Formula & Case & Theory & Remark & Result \\
\hline
gas-phase ion-pair formation e⁻ + RhCp(cod) → RhCp⁻ + cod⁺ + e⁻ & cod: 1,5-cyclooctadiene & PBE0-D3(BJ)//ωB97X-D3(BJ) & not checked against measurements; the double hybrid and the other functionals disagree & thermochemical threshold at 0 K 11.32 eV \\
halite-type Al0.83Sc0.17N with lutetium replacing 4.17% of the host cations & stress-free, Al38Sc8Lu2N48 SQS supercell, one configuration & HSE06 on r2SCAN+rVV10 geometries & not checked against measurements & valence band offset relative to the wurtzite phase (anion-aligned) 1.29 eV; ΔCBM vs. wurtzite, anion alignment -0.75 eV \\